Computed values

1. 3-atom Ta nanocluster on the CH3-capped Si(111) surface, one CH3 per top Si atom, lowest-lying isomer found, unreacted with the support: r²SCAN+rVV10 (remark: this method missed its lab check; may include a change of the surface itself; rests on an intact structure that is metastable against reacting with the surface) binding energy per atom against isolated adatoms (positive if bound) 3.43 eV, energy to detach one atom as an isolated adatom 5.84 eV, energy per atom relative to the bulk metal 4.62 eV, binding energy per atom against free atoms (positive if bound) 3.69 eV